orthorhombic potassium thiocyanate(112) by the study of adsorption in HSE06+D4 (starting from r2SCAN's structures) -> adsorption energy of H by HSE06+D4 1.40 eV
CaLa2Te4 (space group I-42d), (100) surface by the study of adsorption in HSE06+D4 (starting from r2SCAN+rVV10's structures) (remark: at this coverage) -> adsorption energy of H by HSE06+D4 0.96 eV
AgCd₂AlTe₄(102) (space group I4̄2m) by the study of adsorption in HSE06+D4 (starting from r2SCAN+rVV10's structures) (remark: at this coverage) -> adsorption energy of H by HSE06+D4 0.79 eV
KGaTe₂(110) (space group I4̄2d) by the study of adsorption in HSE06+D4 (starting from r2SCAN's structures) -> adsorption energy of H by HSE06+D4 0.92 eV
La₂ReO₅(101) (space group I4/m) by the study of adsorption in HSE06+D4 (starting from r2SCAN's structures) -> adsorption energy of H by HSE06+D4 -0.285 eV
ZnAl₂Te₄ (zinc aluminum telluride) (space group I4̄), (110)-oriented surface by the study of adsorption in HSE06+D4 (starting from r2SCAN+rVV10's structures) (remark: at this coverage) -> adsorption energy of H by HSE06+D4 0.71 eV
CsAuTe2Se (space group C2/c), (001) surface by the study of adsorption in HSE06+D4 (starting from r2SCAN+rVV10's structures) (remark: at this coverage) -> adsorption energy of H by HSE06+D4 0.56 eV
Mo₅B₃(001) (space group I4/mcm) by the study of adsorption in HSE06+D4 (starting from r2SCAN's structures) -> adsorption energy of H by HSE06+D4 -0.78 eV
anti-Ruddlesden-Popper Sr₄Sb₂O(001) by the study of adsorption in HSE06+D4 (starting from r2SCAN+rVV10's structures) (remark: at this coverage) -> adsorption energy of H by HSE06+D4 1.17 eV
Ta₃Al₂Si₄(131̄) (space group C2) by the study of adsorption in HSE06+D4 (starting from r2SCAN's structures) (remark: on one of two sides that nearly tie) -> adsorption energy of H by HSE06+D4 -0.771 eV
TlNbOBr₄(100) (space group C2) by the study of adsorption in HSE06+D4 (starting from r2SCAN+rVV10's structures) -> adsorption energy of H by HSE06+D4 0.33 eV
BaCu3S3 (space group Pm-3n), (211) surface by the study of adsorption in HSE06+D4 (starting from r2SCAN's structures) -> adsorption energy of H by HSE06+D4 -0.48 eV